Q: What does r²SCAN give for W(Ti) Σ3 (112)/[11̄0] symmetric tilt grain boundary, bcc W host with Ti at the boundary (most open W substitutional site, solute coverage 1/0.74 nm⁻²) (remark: this method missed its lab check)?
A: The segregation energy from a substitutional site in bulk W (negative if bound) is 0.15 eV.